DFT results

1. SrCr2O4 (Pmmn), (201) surface, ending in Sr (out of SrO8) over 8 O (out of SrO8) and Sr2Cr8: r2SCAN+U energy of occupied surface states above the valence band maximum 0.56 eV, onset of empty surface states below the bulk CB edge 0.59 eV, isotropic surface stress f (tensile positive) 0.3 N/m
2. KNaO₄S (No. 164), (011̄2) surface, top layer 2 O, then O: r²SCAN energy of occupied surface states above the valence band maximum 0.23 eV, isotropic surface stress f (tensile positive) 0.5 N/m
3. Ba₂S₃Zn (No. 62), (100) surface, top layer Zn, then S: r2SCAN+rVV10 energy of occupied surface states above the valence band maximum 0.28 eV, isotropic surface stress f (tensile positive) 0.8 N/m
4. Al₃LaO₆ (No. 15), (101̄) surface, top layer Al, then 2 O: r²SCAN energy of occupied surface states above the valence band maximum 0.23 eV, isotropic surface stress f (tensile positive) 1.7 N/m
5. BaSr4O5 (C2/m), (101) surface, ending in BaSr4O5 over BaSr4O5: r²SCAN energy of occupied surface states above the valence band maximum 0.23 eV, onset of empty surface states below the bulk CB edge 0.28 eV, isotropic surface stress f (tensile positive) 1.7 N/m
6. As₄Sr₃ (No. 43), (100) surface, top layer 2 As, then 3 Sr: r2SCAN+rVV10 energy of occupied surface states above the valence band maximum 0.43 eV, isotropic surface stress f (tensile positive) -0.9 N/m
7. cesium tetrachloroaluminate (CsAlCl₄) (No. 62), (001) surface, top layer Cl, then Cl and CsCl₂: r2SCAN+rVV10 energy of occupied surface states above the valence band maximum 0.17 eV, isotropic surface stress f (tensile positive) 0.1 N/m
8. SrRuO3 (P21/m), (100) surface, ending in O over Sr: r²SCAN energy of occupied surface states above the valence band maximum 0.29 eV, onset of empty surface states below the bulk CB edge 0.10 eV, isotropic surface stress f (tensile positive) 0.7 N/m
9. alpha-iron oxyhydroxide, (100) surface, top layer O, then H: r2SCAN+U energy of occupied surface states above the valence band maximum 0.19 eV, isotropic surface stress f (tensile positive) 0.7 N/m
10. AgBaSe₃Y (No. 63), (011) surface, top layer Ag, then Se: r2SCAN+rVV10 energy of occupied surface states above the valence band maximum 0.33 eV, isotropic surface stress f (tensile positive) 0.8 N/m
11. InMg₂N₄P (No. 31), (110) surface, top layer In, then N: r²SCAN energy of occupied surface states above the valence band maximum 0.23 eV, onset of empty surface states below the bulk CB edge 0.38 eV, isotropic surface stress f (tensile positive) 0.1 N/m
12. beta-silver gallium oxide, (100) surface, top layer O, then Ga, AgO and AgGaO: r²SCAN energy of occupied surface states above the valence band maximum 0.66 eV, isotropic surface stress f (tensile positive) 0.3 N/m
13. octalithium silicate (Li₈SiO₆) (No. 185), (101̄0) surface, top layer Li, then LiO: r²SCAN energy of occupied surface states above the valence band maximum 0.17 eV, onset of empty surface states below the bulk CB edge 1.26 eV, isotropic surface stress f (tensile positive) 0.3 N/m
14. vanadyl arsenate (VO(AsO₄)) (No. 62), (100) surface, top layer O, then O₂As: r²SCAN energy of occupied surface states above the valence band maximum 0.54 eV, isotropic surface stress f (tensile positive) 1.6 N/m
15. Ba2Si3O8 (P21), (102) surface, ending in 2 Ba over 2 O and 2 O: r²SCAN energy of occupied surface states above the valence band maximum 0.45 eV, isotropic surface stress f (tensile positive) -0.2 N/m
16. Mg2V2O7 (P-1), (001) surface, ending in O over O, Mg and V: r²SCAN energy of occupied surface states above the valence band maximum 0.14 eV, isotropic surface stress f (tensile positive) 1.1 N/m
17. Ta9NbO25 (I-4), (100) surface, ending in half a plane of O over TaO: r²SCAN energy of occupied surface states above the valence band maximum 0.39 eV, isotropic surface stress f (tensile positive) 2.0 N/m
18. tetragonal barium magnesium disilicate, (100) surface, top layer O, then Ba: r²SCAN energy of occupied surface states above the valence band maximum 1.23 eV, isotropic surface stress f (tensile positive) -0.3 N/m
19. Cu₂O₁₀P₂U (No. 12), (100) surface, top layer a half-occupied layer of Cu, then 2 O: r²SCAN energy of occupied surface states above the valence band maximum 1.22 eV, isotropic surface stress f (tensile positive) -0.2 N/m
20. strontium tetraborate (SrB₄O₇) (No. 31), (010) surface, top layer 2 O, then 2 B and SrO: r²SCAN energy of occupied surface states above the valence band maximum 0.70 eV, onset of empty surface states below the bulk CB edge 2.41 eV, isotropic surface stress f (tensile positive) -0.3 N/m
21. AgBaFS (No. 129), (101) surface, top layer S, then AgF: r²SCAN energy of occupied surface states above the valence band maximum 0.49 eV, isotropic surface stress f (tensile positive) 0.2 N/m
22. Al₇GaO₁₂ (No. 148), (101̄1) surface, top layer 4 O, then GaAl₃: r²SCAN energy of occupied surface states above the valence band maximum 0.67 eV, onset of empty surface states below the bulk CB edge 1.33 eV, isotropic surface stress f (tensile positive) 0.9 N/m
23. B₁₄CaMg (No. 74), (010) surface, top layer a half-occupied layer of CaMg, then B: r²SCAN energy of occupied surface states above the valence band maximum 0.69 eV, onset of empty surface states below the bulk CB edge 0.26 eV, isotropic surface stress f (tensile positive) 0.8 N/m
24. C12H16CaK2N12O16 (C2/m), (11-1) surface, ending in H over O: r2SCAN+rVV10 energy of occupied surface states above the valence band maximum 0.19 eV, isotropic surface stress f (tensile positive) 0.0 N/m
25. aluminum selenate (Al₂(SeO₄)₃) (No. 148), (0001) surface, top layer Al, then 3 O and 3 O: r²SCAN energy of occupied surface states above the valence band maximum 0.46 eV, isotropic surface stress f (tensile positive) -0.8 N/m
26. Al2GeO5 (Pnnm), (110) surface, ending in 2 O over half a plane of Al2Ge2O2 and O: r²SCAN energy of occupied surface states above the valence band maximum 1.70 eV, isotropic surface stress f (tensile positive) 1.5 N/m
27. double perovskite Ca₂InNbO₆, (010) surface, top layer O, then O and Ca: r²SCAN energy of occupied surface states above the valence band maximum 0.94 eV, onset of empty surface states below the bulk CB edge 0.10 eV, isotropic surface stress f (tensile positive) 0.4 N/m
28. YWN3 (P21/m), (10-1) surface, ending in N over Y: r²SCAN energy of occupied surface states above the valence band maximum 0.15 eV, isotropic surface stress f (tensile positive) -0.8 N/m
29. Ba3Ga2ZrO8 (P-3m1), (01-12) surface, ending in O (out of BaO2) over BaO and Ga: r²SCAN energy of occupied surface states above the valence band maximum 0.58 eV, onset of empty surface states below the bulk CB edge 0.58 eV, isotropic surface stress f (tensile positive) 1.4 N/m
30. Gd₂O₅Zr (No. 63), (110) surface, top layer 2 O, then O: r²SCAN energy of occupied surface states above the valence band maximum 0.22 eV, isotropic surface stress f (tensile positive) 1.0 N/m
31. C₂O₆RbSm (No. 15), (111̄) surface, top layer SmCO₃, then O: r²SCAN (remark: 4f levels left out) energy of occupied surface states above the valence band maximum 0.11 eV, isotropic surface stress f (tensile positive) 0.9 N/m
32. MnS₅Sr₂Zr (No. 36), (130) surface, top layer 2 S, then S: r²SCAN energy of occupied surface states above the valence band maximum 0.46 eV, isotropic surface stress f (tensile positive) 0.0 N/m